TiNbInC (titanium niobium indium carbide) (space group P-6m2, hexagonal), (11-20) surface, 6.3 Å film / PET-MAD-S 1.6 (machine-learned potential) / surface energy σ 2.3 J m-2
TiTaSi2 (titanium tantalum silicide) (space group P-6m2, hexagonal), (010) surface, 8.7 Å film / r²SCAN (remark: doubtful: it includes the strain energy of another functional's geometry) / surface energy σ 1.9 J m-2
PtTe2 (space group P-3m1), (10-10) surface, 3.5 Å film / WC (remark: doubtful: it includes the strain energy of another functional's geometry) / surface energy σ 0.4 J m-2
Pt-Ga compound Pt2Ga3 (space group P-3m1, trigonal), (0001) surface, 5.2 Å film / GGA-PBEsol / surface energy σ 1.1 J m-2
Pd4Au3Ag2In3 (space group Imm2), (010) surface, 18.9 Å film / r²SCAN (remark: doubtful: it includes the strain energy of another functional's geometry) / surface energy σ 1.1 J m-2
IrPd2 (space group Cmmm), (010) surface, 17.4 Å film / PET-OMat-S (machine-learned potential) / surface energy σ 2.3 J m-2
(010)-oriented ordered TaAs0.5P0.5 surface (space group Imm2, orthorhombic), 10.2 Å film / GGA-PBE (remark: doubtful: it includes the strain energy of another functional's geometry) / surface energy σ 2.6 J m-2
TaNbN (tantalum niobium nitride) (space group P3m1, trigonal), (11-20) surface, 4.7 Å film / GGA-PBEsol / surface energy σ 2.9 J m-2
Hf-Ti compound HfTi2 (space group C2/m, monoclinic), (100) surface, 4.8 Å film / GGA-PBEsol / surface energy σ 1.8 J m-2
WAs2 (tungsten arsenide) (space group C2/m, monoclinic), (100) surface, 4.0 Å film / GGA-PBE / surface energy σ 1.1 J m-2
Cs2PdI6 (cesium palladium iodide) (space group I4/mmm, tetragonal), (100) surface, 4.4 Å film / r²SCAN / surface energy σ 0.1 J m-2
Ti3MoN2 (titanium molybdenum nitride) (space group Imm2, orthorhombic), (100) surface, 6.2 Å film / GGA-PBE (remark: doubtful: it includes the strain energy of another functional's geometry) / surface energy σ 1.8 J m-2
(11-20)-oriented ordered Cd0.2Zn0.8Te surface (space group R3m, rhombohedral), 8.7 Å film / GGA-PBEsol / surface energy σ 0.3 J m-2
La-Au compound LaAu (space group Cmcm, orthorhombic), (010) surface, 17.0 Å film / GGA-PBEsol / surface energy σ 0.8 J m-2
rock-salt HfC (space group Fm-3m), (110) surface, 4.9 Å film / LDA (VWN) (remark: doubtful: it includes the strain energy of another functional's geometry) / surface energy σ 4.2 J m-2; vs expt.: HfC (phase not stated): mean surface energy = 2.13 J/m² (1723 K, multiphase equilibrium)
CaBe2Ge2 (calcium beryllium germanide) (space group P4/nmm, tetragonal), (100) surface, 12.1 Å film / LDA (remark: doubtful: it includes the strain energy of another functional's geometry) / surface energy σ 1.1 J m-2